At the rVV10 level, rhombohedral ZrNbHfS₆ [R3] shows an elastic constant C33 of 49.15 GPa, an elastic constant C44 of 11.64 GPa and a Poisson's ratio (Hill average) of 0.237.
At the PBEsol+SOC level, Fe3Al2Sn [P-3m1] shows a net moment of 0.18 μB/atom.